Computed values

We ran PBEsol on ordered In₀.₅Al₀.₅P (space group Cm) and found that its average volume per atom is 22.8 Å^3/atom.